DFT results

With PBEsol + Boltzmann transport with a constant mean free path, we obtain for Ta2Be in I4/mcm (r2SCAN structure) (remark: not checked against measurements) a transverse orbital magnetoresistance Δρ/ρ (averaged over three axes, with field times mean free path at 100 T nm) of 1.9 %, a transverse orbital magnetoresistance Δρ/ρ (averaged over three axes, with field times mean free path at 1000 T nm) of 57 %, a longitudinal orbital magnetoresistance Δρ/ρ (averaged over three axes, with field times mean free path at 100 T nm) of 0.75 % and a longitudinal orbital magnetoresistance Δρ/ρ (averaged over three axes, with field times mean free path at 1000 T nm) of 16 %.